beta-gallium(II) sulfide, electrons / PBEsol on HSE06 bands (remark: Along at least one direction, the mobility isn't converged; The power factor isn't converged with the carriers' mesh of wavevectors) / m*_cond ∥ a at room temperature: 0.48 m_0 / conductivity effective mass along the c axis at room temperature: 0.65 m_0